Computed values

r2SCAN gives Cu$_{3}$AsS$_{3}$Se (space group Amm2) a DOS near E$_{F}$ (about ±0.4 eV) of 0.225 states/eV per atom and a relative energy E$_{rel}$ (reference: Cm ordering) of 1.549 meV per atom.
BEEF-vdW gives CrAg$_{4}$ (space group P$\bar{1}$) (in the unit cell of CrPt$_{4}$) a DOS near E$_{F}$ (about ±0.4 eV) of 0.407 states/eV per atom and a maximum local spin moment of 3.645 μ_B.